{"formula": "AgZnGaS₃", "sg": "#8", "case": "strontium at the silver position, in the growth that favours it most", "xc": "r2SCAN with HSE06 band edges", "midgap formation energy [eV]": 1.73}
{"formula": "SrCaTeSe", "sg": "#160", "case": "lanthanum at the strontium position, in the growth that favours it most", "xc": "r2SCAN+rVV10 with HSE06 band edges", "midgap formation energy [eV]": -0.59}